Calculated properties

K₃Pb₂PaS₆ (C2/m, No. 12); r²SCAN+rVV10; rms displacement at 298 K (Pa, a): 0.083 Å; rms displacement at 298 K (Pa, b): 0.082 Å; rms displacement at 298 K (Pa, c): 0.092 Å; rms displacement at 298 K (S, a): 0.110 Å; rms displacement at 298 K (S, b): 0.110 Å; rms displacement at 298 K (S, c): 0.108 Å